Compound	Space group	System	Method	Remark	co-adsorption energy of neighbouring N<sub>2</sub> fragments from a machine-learning interatomic potential at its own optimised geometries [eV]
RhSb<sub>2</sub>Th(101) surface	P4/nmm, #129	-	PET-MAD, on structures that it relaxed and DFT didn't	on (101), nearest to Sb and Th	0.09
MgNi<sub>2</sub>Pr<sub>2</sub>(201) surface	P4/mbm, #127	-	PET-MAD, on structures that it relaxed and DFT didn't	on (201), next to Mg, Ni and Pr	-3.49
MAB phase Mo2AlB2	Cmmm	(010) surface	PET-MAD, on structures that it relaxed and DFT didn't	on (010), nearest to Al	-1.29